First-principles data

an O vacancy near the interface of amorphous Al2O3 on amorphous In3GaZn2O8, 0.4 Å into the amorphous Al2O3 from interface 2, total charge +2, reaction: H in the O vacancy + H on a nearby anion → the vacancy + H2
functional: r²SCAN + transition-state theory with a kT/h prefactor
remark: one path at one site in one model; not checked against measurements
log10 of the zero-point-corrected forward rate per second (at 125 °C): 4.9
log10 of the zero-point-corrected forward rate per second (at 400 °C): 8.4
log10 of the zero-point-corrected reverse rate per second (at 125 °C): 9.7
log10 of the zero-point-corrected reverse rate per second (at 400 °C): 11.2

trivalent silicon defect bonded to three oxygen atoms near the interface of SiO2 on the polar faces of 4H-SiC, 4.6 Å into the amorphous SiO2 from interface 1, the Si face, (0001), of 4H-SiC against SiO2, total charge 0, reaction: Si-H + HCl → Si-Cl + H2
functional: r²SCAN + transition-state theory with a kT/h prefactor
remark: one path at one site in one model; not checked against measurements
log10 of the zero-point-corrected forward rate per second (at 125 °C): -5.5
log10 of the zero-point-corrected forward rate per second (at 400 °C): 2.3

a Si dangling bond (backed by two Si and one O) near the interface of Al2O3 on Si(001), 0.6 Å into the Si from interface 2, the lower (001) face of Si against Al2O3, total charge +1, reaction: Si-H + H on an anion → bare Si + H2
functional: HSE06 + transition-state theory with a kT/h prefactor
remark: one path at one site in one model; the reactants have a lower arrangement; this method missed its lab check
log10 of the zero-point-corrected forward rate per second (at 125 °C): 9.1
log10 of the zero-point-corrected forward rate per second (at 400 °C): 10.9

silicon dangling bond backed by two Si and one O near the interface of SiO2 on Si0.75Ge0.25(001) biaxially strained to Si, 0.7 Å into the Si0.75Ge0.25 from interface 2, total charge 0, reaction: Si-H → H in one of that atom's back bonds
functional: r²SCAN + transition-state theory with a kT/h prefactor
remark: one path at one site in one model; the same calculation in HSE06 missed its lab check
log10 of the zero-point-corrected forward rate per second (at 125 °C): -9.9
log10 of the zero-point-corrected forward rate per second (at 400 °C): -0.3

a Si dangling bond (backed by two Si and one O) near the interface of HfO2/SiO2 on Si(001), 0.6 Å into the Si from interface 1, the upper (001) face of Si against SiO2, total charge 0, reaction: Si-H + HCl → Si-Cl + H2
functional: HISS + transition-state theory with a kT/h prefactor
remark: one path at one site in one model; not checked against measurements
log10 of the zero-point-corrected forward rate per second (at 125 °C): -21.4
log10 of the zero-point-corrected forward rate per second (at 400 °C): -7.1

near-interface oxygen vacancy in a-HfO2/a-InGaZn4O7, 2.0 Å into the amorphous InGaZn4O7 from interface 2, total charge +1, reaction: H in the O vacancy → the vacancy + H on a nearby anion
functional: HISS + transition-state theory with a kT/h prefactor
remark: one path at one site in one model; may include a change elsewhere in the stack; not checked against measurements
log10 of the zero-point-corrected forward rate per second (at 125 °C): -12.7
log10 of the zero-point-corrected forward rate per second (at 400 °C): -2.0
log10 of the zero-point-corrected reverse rate per second (at 125 °C): -6.7
log10 of the zero-point-corrected reverse rate per second (at 400 °C): 1.5

S vacancy near the interface of amorphous HfO2 on single-layer WS2, 1.5 Å into the monolayer WS2 from interface 1, total charge 0, reaction: the S vacancy + H2 → 2 H on its cations
functional: HISS + transition-state theory with a kT/h prefactor
remark: one path at one site in one model; a lower spin state wasn't relaxed; not checked against measurements
log10 of the zero-point-corrected forward rate per second (at 125 °C): 5.4
log10 of the zero-point-corrected forward rate per second (at 400 °C): 8.7
log10 of the zero-point-corrected reverse rate per second (at 125 °C): -2.8
log10 of the zero-point-corrected reverse rate per second (at 400 °C): 3.9

threefold-coordinated Si atom with one dangling bond and three N neighbours, near the interface between Si3N4 and the polar faces of Al0.25Ga0.75N, 5.1 Å into the amorphous Si3N4 from interface 2, the N face, (000-1), of Al0.25Ga0.75N against Si3N4, total charge 0, reaction: Si• + H2 → Si-H + H
functional: HISS + transition-state theory with a kT/h prefactor
remark: one path at one site in one model; not checked against measurements
log10 of the zero-point-corrected forward rate per second (at 125 °C): 9.0
log10 of the zero-point-corrected forward rate per second (at 400 °C): 10.8